PET-OMat-S (machine-learned potential) run on Ag₂BaGaGe (space group P4/nmm, No. 129), Va(Ga)⁰, 30-atom supercell, referenced to the pure elements finished: E_f = 0.87 eV
HSEsol run on AuPt (space group Cmmm, No. 65), (100) facet, 8.3 Å thick layer finished: calculated Eg = 0.00 eV; vs measured: bulk Au0.5Pt0.5 (alloy): band gap = 0 eV (metallic, no gap)
PBEsol run on In2Ga2As3Sb (space group Cm), (010) surface, 4.2 Å film finished: valence band maximum below the vacuum level = 5.11 eV
r²SCAN+SOC run on Ga₂IrZr (space group Cmcm, No. 63), Mo(Zr), 1-in-8 replacement finished: mean density of states in a window of roughly ±0.4 eV centred on EF = 0.367 states/eV per atom
HSEsol run on NbWSi3C5 (space group P3m1), neutral C vacancy (site 3 of 5), 40-atom cell finished: mean density of states in a window of roughly ±0.4 eV centred on EF = 0.260 states/eV per atom
r²SCAN+D3(BJ) run on TeSe2 (space group R-3m), sheet, 2 layers finished: energy of cleavage = 0.34 J m⁻²
MACE-MPA-0 (machine-learned potential) run on CdHg₆MgSe₈ (space group Amm2, No. 38), Cd(Hg)⁰ (site 3 of 3), 32-atom supercell, referenced to the pure elements finished: E_f = -0.84 eV
r2SCAN run on As₂SSc₃ (space group C2/c, No. 15) finished: E_form = -1.81 eV per atom
WC run on MnO₅SiZn (space group P-1, No. 2), Mn(Zn)⁰, 32-site supercell (remark: not the ground state) finished: total magnetization of the cell = 17 μ_B, largest single-site spin moment (m_max) = 4.467 μ_B
HSE06 run on PS₄Sr (space group P-1, No. 2), (001) facet, 14.9 Å thick layer finished: electron affinity (EA) = 3.16 eV
r2SCAN run on CuAl2Se3I (space group Cm), (010) surface, 7.8 Å film finished: valence band maximum below the vacuum level = 5.24 eV
PBEsol run on ScInCrF6 (space group C2), (100) surface, 8.7 Å film finished: magnetization M = 0.44 μ_B/atom
PBEsol run on BiOsSe (space group P2₁/c, No. 14), (001) facet, 12.0 Å thick layer finished: work function Φ = 4.48 eV
HSE06 run on Sc₄ZnZr (space group P4/mmm, No. 123), Ag(Zn), 1-in-4 replacement finished: energy of substitution = 0.43 eV
r2SCAN run on Ir₂SiZr, (001)-oriented film, thickness: approx. 10 Å, indexing: ordered cell, substitution: Ni for outermost Ir finished: mean density of states in a window of roughly ±0.2 eV centred on EF = 0.530 states/eV per atom
r2SCAN run on Cd₃Mg₃S₅Se (space group Pm, No. 6), Va(Mg)⁰ (site 1 of 3), 24-site supercell finished: average nearest-neighbor outward relaxation at the defect site = 0.081 Å, largest displacement of a host atom = 0.354 Å
r²SCAN+D3(BJ) run on Hf₂S₄Se₂Sn (space group Cm, No. 8) finished: calculated Eg = 0.96 eV
PET-OMat-S (machine-learned potential) run on CaCuGe₃Pd₂Sr (space group P1, No. 1) finished: cell volume per atom = 20.7 A^3/atom
MACE-MPA-0 (machine-learned potential) run on CoMgZr (space group Cmcm, No. 63) (remark: doubtful: it relaxed to a cell whose proportions differ from the given one's by over 8%) finished: cell volume per atom = 18.8 A^3/atom
HSE06 run on OSe₂VY (space group C2/m, No. 12), Va(Se)⁰ (3-fold site), 30-site supercell finished: mean density of states in a window of roughly ±0.4 eV centred on EF = 0.079 states/eV per atom, electron spin polarization in an energy window around EF = 95.80 %, total magnetization of the cell = 14 μ_B, largest single-site spin moment (m_max) = 2.234 μ_B
r2SCAN run on Cd₅Hg₃S₄Se₄ (space group R3m, No. 160), Cl(Se) (site 2 of 4), 1-in-12 replacement finished: energy of substitution = -0.26 eV
PBEsol run on scheelite-type O₄VY, Ti(V), 1-in-4 replacement finished: total magnetization of the cell = 0.999 μ_B, largest single-site spin moment (m_max) = 0.138 μ_B
HSE06 run on chalcopyrite As₂CdSi (space group I-42d, No. 122), Sb(Cd), 1-in-8 replacement finished: calculated E_LUMO − E_HOMO = 0.000 eV
r2SCAN run on B₂Hf (space group P-3m1, No. 164), Al(B), 1-in-36 replacement finished: energy of substitution = 3.77 eV
r2SCAN run on Ag₂Br₄LiRb (space group I222, No. 23) finished: lattice constant a = 7.166 Å, lattice parameter b = 7.765 Å, cell length c = 8.554 Å
PET-OMat-S (machine-learned potential) run on HfV₄Zr (space group F-43m, No. 216), neutral vanadium on the zirconium site, 24-atom supercell, referenced to the pure elements finished: E_f = 0.40 eV
MEAM (force field) run on Al₂Fe₃ (space group Fdd2, No. 43), (010) facet, 6.1 Å thick layer (remark: doubtful: the cells may differ in a second way, such as a distortion that only some of them made, so their differences needn't come from the stated change) finished: surface energy = 1.84 J m⁻²
r2SCAN run on GeHfO₄ (space group C2/c, No. 15), Ge(Hf)⁰, 24-atom supercell, referenced to the pure elements (remark: doubtful) finished: E_f = 8.81 eV
r2SCAN run on AgCa₂O₆Te (space group P1, No. 1), Va(O)⁰ (site 2 of 6), 30-atom supercell, referenced to the pure elements (remark: doubtful: it includes the strain energy of another functional's geometry) finished: E_f = 0.39 eV
r²SCAN+rVV10 run on AlTi₃ (space group P6₃/mmc, No. 194), Au(Ti), 1-in-18 replacement finished: energy of substitution = -0.09 eV
HSE06 run on BP₂Ru₃Sc₃ (space group P-62m, No. 189), (10-10) facet, 16.9 Å thick layer finished: mean density of states in a window of roughly ±0.2 eV centred on EF = 0.264 states/eV per atom
HLE17 run on Fr4TlF5 (space group I4), neutral F vacancy (5-fold site), 40-atom cell finished: total magnetization of the cell = 1 μ_B, largest single-site spin moment (m_max) = 0.181 μ_B